{"compound": "CO2", "space_group": "P42/mnm", "method": "a fit to the RPA's screening (on r2SCAN's bands)", "range-separation parameter μ [Å⁻¹]": 1.42}